formula, space group, method, remark, E_form [eV atom⁻¹]
NiAuCo2In2, P3m1, WC, -, 0.10
VWC2, Pmm2, revTPSS, -, -0.21
trigonal ordered Sn0.5Ge0.25Si0.25, P3m1, rSCAN, doubtful: it includes the strain energy of another functional's geometry, 0.09
rhombohedral AgO6SbTi2, R3, DFT-PBE, -, -2.14